DFT results

crystal & symmetry & system & method & remark & result \\
\hline
TaTiCo6 & I4mm & 1 + 1 superlattice & DFT-LDA & doubtful: it includes the strain energy of another functional's geometry & formation energy per atom -0.29 eV per atom \\
LuVCo$_{4}$ & F$\bar{4}$3m & - & TASK & - & magnetic moment 1.41 μB per atom \\
PtPdCo$_{3}$ & Imm2 & - & OFR2 & - & N(E) within ~0.4 eV of E$_{F}$ 0.964 states/eV per atom; spin polarization P close to the Fermi level -60.47 %; highest spin moment of any atom 1.892 μ_B \\
PtRuMo₂Si₂ & Pmc2₁ & 1 + 1 superlattice & r2SCAN meta-GGA & - & average bond length from Pt to its 4 closest atoms 2.428 Å \\
YZrCoNiAl & Pmm2 & 2 + 2 superlattice & r2SCAN meta-GGA & - & computed band gap 0.00 eV \\
GdTi2Ir2 & I4/mmm & - & r2SCAN meta-GGA & - & N(E) within ~0.4 eV of E$_{F}$ 0.784 states/eV per atom; spin polarization P close to the Fermi level 2.41 %; highest spin moment of any atom 7.316 μ_B \\
ordered TiSi$_{0.5}$Ge$_{0.5}$ & Pmc2$_{1}$ & (1,1) superlattice & MACE-MPA-0 (machine-learned potential) & - & VRH shear modulus G 78.37 GPa; polycrystalline Young's modulus (Hill) 199.1 GPa; ω$_{max}$(Γ) of the simulation cell 353.3 cm⁻¹; Hill-averaged Poisson ratio 0.270; longitudinal sound speed in the polycrystalline material 6.850 km/s; polycrystalline transverse sound velocity 3.843 km/s \\
Sr$_{2}$In$_{2}$Sn$_{3}$ & C2/m & - & r2SCAN meta-GGA & - & N(E) within ~0.4 eV of E$_{F}$ 0.365 states/eV per atom \\
Mo6AlPt & Pm-3 & 1 + 1 superlattice & DFT (PBEsol) & - & computed band gap 0.00 eV \\
CuIrAl$_{4}$ & P4/mmm & (1,1) superlattice & BEEF-vdW & - & mean atomic volume 16.8 Å³ per atom \\
MnCu4ZnIn2 & P4/mmm & - & DFT (PBEsol) & - & magnetic moment 0.43 μB per atom \\
WNbS$_{4}$ & P$\bar{6}$m2 & - & DFT-LDA & - & computed band gap 0.00 eV \\
Ti$_{2}$SnP & P6$_{3}$/mmc & - & PET-OMat-S (machine-learned potential) & - & mean atomic volume 18.1 Å³ per atom \\
Sc2NiPd & P4/mmm & 2 + 2 superlattice & DFT (PBEsol) & - & mean atomic volume 16.4 Å³ per atom \\
Co4CuAg & P4/nmm & 2 + 2 superlattice & DFT (PBEsol) & - & formation energy per atom 0.21 eV per atom \\
CdSbP & R3m & - & DFT (PBEsol) & - & theoretical density 6.466 g cm⁻³; average nearest-neighbor distance 2.731 Å; lattice parameter a 3.756 Å; cell length c 16.72 Å; average bond length from Cd to its 3 closest atoms 2.811 Å \\
NbMo$_{2}$Al & P4/mmm & - & r2SCAN+SOC & - & mean atomic volume 16.0 Å³ per atom \\
RbEuO$_{2}$ & R$\bar{3}$m & - & MS-PBEl & - & computed band gap 0.00 eV \\
Nb$_{4}$MoCo$_{3}$ & P4/mmm & - & DFT (PBEsol) & - & theoretical density 9.302 g cm⁻³; average nearest-neighbor distance 2.647 Å; lattice parameter a 3.172 Å; cell length c 11.43 Å; average bond length from Nb to its 14 closest atoms 2.835 Å \\
Ti$_{4}$AlGaO$_{2}$ & P$\bar{6}$m2 & (1,1) superlattice & r2SCAN meta-GGA & - & theoretical density 5.212 g cm⁻³; average nearest-neighbor distance 2.286 Å; lattice parameter a 2.898 Å; cell length c 14.02 Å; average bond length from Al to its 12 closest atoms 2.834 Å; average bond length from Ga to its 12 closest atoms 2.817 Å \\
TaTiCo$_{2}$ & P4/mmm & (1,1) superlattice & r2SCAN meta-GGA & - & computed band gap 0.00 eV \\
TaRh & P4/mmm & - & DFT (PBEsol) & - & bulk modulus B 263 GPa \\
BaPtGaGe$_{2}$ & I4mm & - & DFT (PBEsol) & - & formation energy per atom -0.70 eV per atom \\
Cu$_{2}$C$_{2}$N$_{2}$SeS & Pm & (3,3) superlattice & HSE06 hybrid DFT & - & mean atomic volume 19.2 Å³ per atom \\
Pd$_{2}$Pt$_{2}$SiGe & P3m1 & (1,1) superlattice & DFT (PBEsol) & - & mean atomic volume 15.2 Å³ per atom \\
Cd$_{2}$ZnHgS$_{4}$ & Pc & (2,2) superlattice & DFT (PBEsol) & - & electron band mass 0.08 mₑ \\
Pt$_{3}$Au & Pm$\bar{3}$m & - & DFT-LDA & doubtful & N(E) within ~0.4 eV of E$_{F}$ 1.178 states/eV per atom \\
Sc2Te3 & I41md & - & HSE06 hybrid DFT & doubtful & hole effective mass (harmonic mean over directions) 1.411 mₑ \\
RbKBa$_{2}$P$_{2}$ & P$\bar{4}$m2 & (1,1) superlattice & vdW-DF-cx & - & electron band mass 0.26 mₑ \\
Cs$_{5}$KSbAs & P3m1 & (2,2) superlattice & PET-OMat-S (machine-learned potential) & - & VRH shear modulus G 4.82 GPa; polycrystalline Young's modulus (Hill) 12.29 GPa; Hill-averaged Poisson ratio 0.275; longitudinal sound speed in the polycrystalline material 2.087 km/s; polycrystalline transverse sound velocity 1.163 km/s; Debye temperature Θ$_{D}$ from the average sound velocity 103.0 K \\
MgAlY$_{6}$C$_{2}$ & P4/mmm & (2,2) superlattice & r2SCAN meta-GGA & - & formation energy per atom -0.46 eV per atom \\
Ta2WMn & P4/mmm & - & r2SCAN meta-GGA & - & N(E) within ~0.4 eV of E$_{F}$ 0.533 states/eV per atom \\